With DD-PBE0 on HSE06 geometries, we obtain for a defect pair of oxygen at an interstitial site and titanium substituting for silicon (O_{i}–Ti_{Si}) in 4H-silicon carbide (4H polytype, charge +1, spin 1/2, on the quasi-cubic site of Si, about Cs symmetry, nucleus: Si with 4 C at 1.84 to 1.88 Å, 1.84 Å from the atom with the most spin, mean of 2 alike) a net spin on the atom (in its Voronoi cell) of 0.004 electrons.

Calculations on a defect pair of tantalum substituting for hafnium and nitrogen substituting for oxygen (TaHf–NO) in monoclinic hafnium oxide (charge +1, spin 1/2, on the O site with 3 Hf at a mean 2.08 Å, about C1 symmetry, nucleus: Ta with 6 O at 1.94 to 2.17 Å and 1 N at 2.02 Å, part of the defect, 2.02 Å from the atom with the most spin) with HSE06 (remark: this charge is never the stable one) yield a net spin on the atom (in its Voronoi cell) of -0.013 electrons, a net s spin on the atom (in its PAW sphere) of -0.019 electrons, a net d spin on the atom (in its PAW sphere) of -0.018 electrons and a net f spin on the atom (in its PAW sphere) of 0.005 electrons.

With PBEsol on HSE06 geometries, we obtain for a defect pair of a gallium-site vacancy and tellurium substituting for arsenic (VGa–TeAs) in gallium arsenide (charge 0, spin 1, about C3v symmetry, nucleus: Ga with 4 As at 2.45 to 2.46 Å, 4.82 Å from the atom with the most spin, mean of 6 alike) (remark: the ground state is unsure; probably depends on the cell's size) a net spin on the atom (in its Voronoi cell) of 0.001 electrons.

Calculations on manganese substituting for silicon (MnSi) in zinc blende Si0.5Ge0.5 (F-43m, No. 216) (an ordered alloy, charge +1, spin 1, about Td symmetry, nucleus: Si with 4 Ge at 2.40 Å, 6.8 Å from the atom with the most spin, mean of 12 alike) with HSE06 (remark: may be spin-contaminated) yield a net spin on the atom (in its Voronoi cell) of -0.001 electrons.

Calculations on Au on Si's site next to Bi on Si's site in diamond cubic Si (Fd-3m) (charge +1, spin 3/2, about C3v symmetry, nucleus: Si with 3 Si at 2.34 Å and 1 Au at 2.41 Å, 2.41 Å from the atom with the most spin, mean of 3 alike) with HSE06 (remark: the ground state is unsure) yield a net spin on the atom (in its Voronoi cell) of 0.293 electrons, a net s spin on the atom (in its PAW sphere) of 0.009 electrons, a net p spin on the atom (in its PAW sphere) of 0.110 electrons and a net d spin on the atom (in its PAW sphere) of 0.006 electrons.

Calculations on a defect pair of gallium substituting for silicon and arsenic substituting for silicon (GaSi–AsSi) in α-quartz silica (P3_221, No. 154) (charge +1, spin 1/2, about C1 symmetry, nucleus: Si with 4 O at 1.60 to 1.63 Å, 3.85 Å from the atom with the most spin) with HSE06 (remark: HSE06, which gave the structure, may spread the hole too far) yield a net spin on the atom (in its Voronoi cell) of 0.000 electrons and a net d spin on the atom (in its PAW sphere) of 0.001 electrons.

With DD-PBE0 on HSE06 geometries, we obtain for a defect pair of sulfur at a substitutional site and gallium at a substitutional site (SGe–GaGe) in germanium (at the measured lattice, charge 0, spin 1/2, about C3v symmetry, nucleus: Ge with 3 Ge at 2.45 to 2.46 Å and 1 S at 2.48 Å, with the most spin, mean of 3 alike) (remark: the cell is far too small for this state; sensitive to the k-mesh) a net spin on the atom (in its Voronoi cell) of 0.087 electrons.

With DD-PBE0 on HSE06 geometries, we obtain for cobalt substituting for hafnium (CoHf) in ordered Hf0.5Zr0.5O2 (Pc, No. 7) (polar orthorhombic phase, Hf and Zr in alternate (001) planes, charge -1, spin 2, about C1 symmetry, nucleus: Zr with 7 O at 2.00 to 2.29 Å, 3.54 Å from the atom with the most spin) a net spin on the atom (in its Voronoi cell) of 0.006 electrons.

Calculations on interstitial H next to interstitial H in ZrSiO4 (I41/amd) (charge -1, spin 1/2, about C1 symmetry, nucleus: Zr with 8 O at 2.15 to 2.30 Å and 2 H at 2.29 to 2.46 Å, 3.63 Å from the atom with the most spin) with PBEsol on HSE06 geometries (remark: this charge is never the stable one) yield a net spin on the atom (in its Voronoi cell) of 0.174 electrons.

Calculations on a defect pair of aluminum substituting for silicon and aluminum substituting for silicon (AlSi–AlSi) in sinoite (disilicon dinitride oxide) (charge 0, spin 1, about C1 symmetry, nucleus: Si with 1 O at 1.61 Å and 3 N at 1.70 to 1.76 Å, 4.35 Å from the atom with the most spin) with PBEsol on HSE06 geometries yield a net spin on the atom (in its Voronoi cell) of -0.002 electrons.

Calculations on Pb on Zn's site in wurtzite ZnO (P63mc) (charge +1, spin 1/2, about C3v symmetry, nucleus: Pb with 4 O at 2.17 to 2.19 Å, part of the defect and with the most spin) with r2SCAN on HSE06 geometries yield a net spin on the atom (in its Voronoi cell) of 0.201 electrons.

With PBEsol on HSE06 geometries, we obtain for a defect pair of a tin-site vacancy and niobium substituting for tin (VSn–NbSn) in rutile tin dioxide (P4_2/mnm, No. 136) (charge -2, spin 1/2, about C1 symmetry, nucleus: Sn with 6 O at 2.02 to 2.07 Å, 2.06 Å from the atom with the most spin) a net spin on the atom (in its Voronoi cell) of -0.006 electrons.

Calculations on niobium substituting for zirconium (NbZr) in monoclinic zirconia (P2_1/c, No. 14) (charge 0, spin 1/2, about C1 symmetry, nucleus: Zr with 7 O at 2.05 to 2.28 Å, 3.43 Å from the atom with the most spin) with HSE06 yield a net spin on the atom (in its Voronoi cell) of 0.007 electrons, a net s spin on the atom (in its PAW sphere) of 0.002 electrons and a net d spin on the atom (in its PAW sphere) of 0.005 electrons.

With r2SCAN on HSE06 geometries, we obtain for Sc on La's site in hexagonal La2O3 (P-3m1) (charge -1, spin 1/2, about Cs symmetry, nucleus: La with 7 O at 2.33 to 2.77 Å, 6.73 Å from the atom with the most spin, mean of 2 alike) (remark: the cell is far too small for this state) a net spin on the atom (in its Voronoi cell) of 0.006 electrons.

Calculations on N on O's site next to Ti on Mg's site in MgO (Fm-3m) (charge -1, spin 1, about C2 symmetry, nucleus: Ti with 1 N at 2.08 Å and 5 O at 2.19 to 2.20 Å, part of the defect and with the most spin) with r2SCAN on HSE06 geometries yield a net spin on the atom (in its Voronoi cell) of 1.638 electrons.

Calculations on a defect pair of zirconium substituting for aluminum and carbon substituting for aluminum (ZrAl–CAl) in alpha-alumina (charge -1, spin 1/2, about C1 symmetry, nucleus: C with 1 O at 1.28 Å and 1 Zr at 2.24 Å, part of the defect and with the most spin) with r2SCAN on HSE06 geometries (remark: this charge is never the stable one) yield a net spin on the atom (in its Voronoi cell) of 0.681 electrons.

With HSE06, we obtain for interstitial C in beta-Ga2O3 (C2/m) (charge +1, spin 1/2, about C1 symmetry, nucleus: Ga with 3 O at 1.82 to 1.86 Å and 1 C at 1.89 Å, 1.89 Å from the atom with the most spin) (remark: this charge is never the stable one) a net spin on the atom (in its Voronoi cell) of 0.019 electrons, a net s spin on the atom (in its PAW sphere) of -0.005 electrons, a net p spin on the atom (in its PAW sphere) of 0.001 electrons and a net d spin on the atom (in its PAW sphere) of 0.012 electrons.

Calculations on Mo on Ti's site in rutile TiO2 (P42/mnm) (charge 0, spin 1, about C2h symmetry, nucleus: Ti with 6 O at 1.93 to 2.00 Å, 3.59 Å from the atom with the most spin, mean of 2 alike) with PBEsol on HSE06 geometries yield a net spin on the atom (in its Voronoi cell) of 0.027 electrons.

Calculations on a defect pair of a silicon antisite on the nitrogen site and hafnium substituting for silicon (SiN–HfSi) in β-silicon nitride (P6_3/m, No. 176) (charge 0, spin 1/2, on the N site with 3 Si at a mean 1.74 Å, about C1 symmetry, nucleus: Si with 1 N at 2.03 Å and 2 Si at 2.34 to 2.35 Å, part of the defect and with the most spin) with PBEsol on HSE06 geometries yield a net spin on the atom (in its Voronoi cell) of 0.394 electrons.

With DD-PBE0 on HSE06 geometries, we obtain for a gallium antisite on the phosphorus site (GaP) in gallium phosphide (charge -1, spin 1/2, about Cs symmetry, nucleus: Ga with 4 Ga at 2.35 to 2.52 Å, part of the defect and with the most spin) a net spin on the atom (in its Voronoi cell) of 0.248 electrons.

With r2SCAN on HSE06 geometries, we obtain for a defect pair of nitrogen substituting for oxygen and fluorine substituting for oxygen (NO–FO) in zircon-type hafnium silicate (charge +1, spin 1/2, about Cs symmetry, nucleus: Hf with 6 O at 2.05 to 2.24 Å, 1 N at 2.19 Å and 1 F at 2.61 Å, 2.19 Å from the atom with the most spin) a net spin on the atom (in its Voronoi cell) of -0.006 electrons.